1. low-density a-InGaZnO4 (ρ = 5.53 g/cm³), O atom (bonded to 1 In, 1 Ga and 1 Zn at 1.85 to 2.10 Å), quenched structure 5, no defects: LAK on r2SCAN geometries (remark: such values missed their lab check; a learned potential made the glass) NQCC C_Q for ¹⁷O 6.43 MHz